When MoSe2 on PbFI is calculated with r2SCAN+rVV10 with HSE06 band edges (remark: this method failed a lab check: barrier for holes), the valence-band edge of the bottom layer above that of the top layer is -1.386 eV.
When HfNBr on MoSi2N4 is calculated with r2SCAN+rVV10 with HSE06 band edges (remark: this method failed a lab check: barrier for holes), the valence-band edge of the bottom layer above that of the top layer is 1.026 eV.
When WSe2 on HfNCl is calculated with r2SCAN+rVV10 with HSE06 band edges (remark: this method failed a lab check: barrier for holes), the valence-band edge of the bottom layer above that of the top layer is -2.244 eV.
When the ZrS3/PtTeSe vdW heterojunction is calculated with r2SCAN+rVV10 with HSE06 band edges (remark: this method failed a lab check: barrier for holes), the valence-band edge of the bottom layer above that of the top layer is 0.994 eV.
When the W0.5Mo0.5S2/GeSe vdW heterojunction is calculated with r2SCAN+rVV10 with HSE06 band edges (remark: this method failed a lab check: barrier for holes), the valence-band edge of the bottom layer above that of the top layer is 1.002 eV.
When the SnS2/SnSe vdW heterojunction is calculated with r2SCAN+rVV10 with HSE06 band edges (remark: unreliable, as it has next to no gap; this method failed a lab check: barrier for holes), the valence-band edge of the bottom layer above that of the top layer is 2.026 eV.
When HfSe2 on MoSe2 is calculated with r2SCAN+rVV10 with HSE06 band edges (remark: this method failed a lab check: barrier for holes), the valence-band edge of the bottom layer above that of the top layer is 0.244 eV.
When the W0.25Mo0.75S2/HfSe2 vdW heterojunction is calculated with r2SCAN+rVV10 with HSE06 band edges (remark: this method failed a lab check: barrier for holes), the valence-band edge of the bottom layer above that of the top layer is 0.267 eV.
When the ZrNI/HfS2 vdW heterojunction is calculated with r2SCAN+rVV10 with HSE06 band edges (remark: this method failed a lab check: barrier for holes), the valence-band edge of the bottom layer above that of the top layer is -1.492 eV.
We ran r2SCAN+rVV10 with HSE06 band edges on the MoS2/W0.25Mo0.75Se2 vdW heterojunction (remark: this method failed a lab check: barrier for holes) and found that its valence-band edge of the bottom layer above that of the top layer is 0.705 eV.
When the HfS2/WSe2 vdW heterojunction is calculated with r2SCAN+rVV10 with HSE06 band edges (remark: this method failed a lab check: barrier for holes), the valence-band edge of the bottom layer above that of the top layer is 1.611 eV.
When In2Se3-tet on PtSTe is calculated with r2SCAN+rVV10 with HSE06 band edges (remark: this method failed a lab check: barrier for holes), the valence-band edge of the bottom layer above that of the top layer is 0.498 eV.